First-principles data

InPN2, sheet
functional: PBE+D3
remark: doubtful
WF: 4.2 eV

Ge2SbScSe5, two-dimensional (2D) nanosheet
functional: HSE03
remark: doubtful
IP: 5.0 eV

Bi2Se3, sheet, two layers, turned 180°, Se over Bi
functional: hybrid DFT (HSE06)
IP: 5.9 eV

ZnMgO2 (P3m1, No. 156), (3,3) superlattice
functional: DFT (PBE)
orientationally averaged effective hole mass (harmonic average): 0.887 mₑ